According to GGA-PBEsol, ordered K2Si0.5Ge0.5Sb2 in I222, no. 23 has an electron effective mass of 0.58 m_e.

At the rev-vdW-DF2 level, Pb3HgSe2Te2 in P3m1, no. 156 shows a volume of 41.1 Å³/atom.

According to MACE-MPA-0 (machine-learned potential), Sr2Sb2O2S3 in C2/m, no. 12 (-1.2% biaxial strain parallel to (001)) has an energy relative to the unstrained cell of 1.816 meV/atom and a mean in-plane stress, positive in tension of -1.087 GPa.

According to vdW-DF-cx, ordered Hf1.5Ti0.5CN in P-6m2, no. 187 has a formation energy of -1.32 eV/atom.

At the HSE level, CaBi2O6 in P-31m, no. 162 (ε_biax = +1% in the (0001) plane, all other strains zero) shows a lowest optical phonon at the zone centre (negative if imaginary) of 81.78 cm⁻¹.

At the optB88-vdW level, Hf4NbMoC6 in C2/m, no. 12 shows a density of states within about 0.4 eV of the Fermi level of 0.263 states/eV per atom.

At the r²SCAN level, ordered MgPbS0.5Se1.5 in P3m1, no. 156 shows a volume of 31.3 Å³/atom.

According to SevenNet-0 (machine-learned potential), Ag2AuSF2 in C2/c, no. 15 (remark: doubtful: it relaxed to a cell whose proportions differ from the given one's by over 8%) has a volume of 17.7 Å³/atom.

According to r2SCAN+D3(BJ), ordered Ta0.5Nb0.5OBr2I in Cm, no. 8 (+0.8% [001] uniaxial strain) has a volume of 28.2 Å³/atom.

At the DFT-LDA level, ordered Ba0.5Ca0.5Te in R3m, no. 160 (same cell size and shape as BaSrTe2) shows a calculated band gap of 1.47 eV.

According to r2SCAN+D3(BJ), As4Te5 in P21/m has a formation energy of 0.07 eV/atom.

At the r2SCAN+rVV10 level, InSbGeTe4 in R3m (+2% biaxial strain in the (0001) plane, other dimensions held) shows a lowest optical phonon at the zone centre (negative if imaginary) of -42.80 cm⁻¹.

According to GAM, Ba2Mg2P2O in I4/mmm, no. 139 has an elastic Debye temperature of 307.0 K.

At the MACE-MPA-0 (machine-learned potential) level, ordered Sr0.5Ca0.5N2 in C2, no. 5 shows a volume of 15.3 Å³/atom.

At the MACE-MPA-0 (machine-learned potential) level, Zr2CoNi in P21/m, no. 11 shows a volume of 16.6 Å³/atom.

According to GGA-PBEsol, Au3PS4 in Pmn21, no. 31 (remark: doubtful: it relaxed to a cell whose proportions differ from the given one's by over 8%) has a lowest optical phonon at the zone centre (negative if imaginary) of -58.30 cm⁻¹, a mean electronic relative permittivity of 9.557 and a long-wavelength refractive index (mean over directions) of 3.091.

At the GGA-PBEsol level, Mg2HgO3 in R-3m, no. 166 shows a lowest optical phonon at the zone centre (negative if imaginary) of 108.0 cm⁻¹.

At the SevenNet-0 (machine-learned potential) level, Sn5Si2C in P3m1, no. 156 (remark: doubtful: it relaxed to a cell whose proportions differ from the given one's by over 8%) shows a lowest optical phonon at the zone centre (negative if imaginary) of -25.57 cm⁻¹.

According to GGA-PBEsol, PbLaO2F in P21/m, no. 11 has a bulk modulus of 41 GPa.

At the DFT-LDA level, paramontroseite vanadium dioxide (-2% biaxial strain parallel to (001)) shows a magnetic moment of 0.33 μB/atom.

At the PET-OMAD-S (machine-learned potential) level, In2TaNbO8 in P2 (+1.5% biaxial strain in the (010) plane) shows an energy relative to the unstrained cell of 4.512 meV/atom and a mean in-plane stress, positive in tension of 3.985 GPa.

At the r²SCAN level, Cs2PdH6 in Fm-3m, no. 225 (remark: without LO-TO splitting) shows a highest zone-center phonon of 1961 cm-1.

According to N12, V2In in I4/mmm (-3% biaxial strain in the (001) plane) has a volume of 15.2 Å³/atom.

At the DFT-LDA level, VTl2F4 in I4/mmm, no. 139 shows a magnetic moment of 0.39 μB/atom.